crystal & symmetry & case & theory & result & observed \\
\hline
orthorhombic germanium diphosphide & Pnma & - & DFT (r2SCAN) & density 3.29 g/cm³; cohesive energy 3.57 eV/atom & - \\
CrV2O7 & C2/c & (50-1) surface & DFT (r2SCAN) & surface energy 0.59 J/m2 & - \\
tetragonal sodium metaborate & I-42d & - & DFT (r2SCAN) & density 3.24 g/cm³; energy above competing phases 75 meV/atom; cohesive energy 5.60 eV/atom & NaBO2 (phase not stated): density 2.46 g/cm³ (298 K, hexagonal crystals) \\
monoclinic Cu2Ta2Se5 & P21 & - & r2SCAN+rVV10 & density 7.36 g/cm³; energy above competing phases 35 meV/atom; cohesive energy 4.96 eV/atom; states at Fermi level 0.22 per eV per atom & - \\
hexagonal FeRuSi & P-62m & - & DFT (r2SCAN) & bulk modulus 209 GPa & - \\
monoclinic Li3Fe2O5 & C2/c & - & r2SCAN+U & net moment 0.00 μB/atom & - \\
monoclinic Ti2FeCoSi & Cm & - & DFT (r2SCAN) & largest atomic moment 2.34 μB; magnetisation 0.00 T; size of the spin polarisation at Fermi level 0.00 %; lead of parallel spins over the best other order -6 meV per magnetic atom & - \\
orthorhombic Li2V(PO4)F2 & Pnma & - & hybrid DFT (HSE06) & computed band gap 3.42 eV & - \\